## BaRuO4 (Pna21)
r2SCAN results
ΔE$_{f}$: -1.81 eV per atom